Simulation summary

1. monoclinic Mg3Se2Sn3Te4 [No. 12], +1% axial strain in the [001] direction: SOGGA11 strain energy E_s 0.367 meV per atom, uniaxial tensile stress (negative in compression) 0.483 GPa
2. tetragonal Mg3Rh4Ti [No. 123], +1.2% axial strain in the [001] direction: PET-OMAD-S (machine-learned potential) strain energy E_s 0.926 meV per atom, uniaxial tensile stress (negative in compression) 1.691 GPa
3. FeCoPd6 [P4/mmm], -2.25% biaxial strain in the (001) plane: rVV10 strain energy E_s 8.812 meV per atom, mean in-plane normal stress in the tension-positive convention -4.303 GPa
4. hexagonal BaNiO3 [No. 186], +2.25% (0001) biaxial strain: BEEF-vdW strain energy E_s 6.881 meV per atom, mean in-plane normal stress in the tension-positive convention 3.685 GPa